Calculated properties

a free-standing (001) film of 6 cation layers cut from tetragonal (P42/nmc) Hf0.5Zr0.5O2 (indexed on a 3.6 × 3.6 × 5.2 Å cell, Hf and Zr in alternate planes, with 2 × (O replaced by 2 F) on each face per 26 Å² cell) was studied in PBEsol on r2SCAN+rVV10 geometries (remark: not checked against measurements; it may have no barrier to the lower form; only metastable), where its surface energy (mean of both faces, relative to the crystal and free HF and H2O at 0 K) equals -0.8 J m⁻² and its E_rel w.r.t. bulk monoclinic P21/c, HF(g) and H₂O(g) at 0 K equals -103.4 meV per cation.
free-standing GeO₂ in the rutile structure (P42/mnm, (001) slab, thickness = 10 cation layers) (2×2 cell, with 4 HF taken up on each face per 78 Å² cell) was studied in LDA on r2SCAN+rVV10 geometries (remark: not checked against measurements), where its surface energy (mean of both faces, relative to the crystal and free HF at 0 K) equals 0.4 J m⁻², its total energy minus the energies of bulk rutile (P42/mnm) and isolated HF at 0 K equals 96.7 meV per cation and its ΔE_ads per HF vs. the bare slab (exothermic if negative) equals -2.546 eV.